S-doped Σ3 (112)[1-10] symmetric tilt grain boundary of fcc Rh (solute in its most stable interstitial site, area per solute 0.71 nm²) was studied in DFT-r2SCAN (remark: this method missed its lab check), where its solute segregation energy, referenced to a substitutional site in bulk Rh (negative values favour segregation) equals -1.24 eV.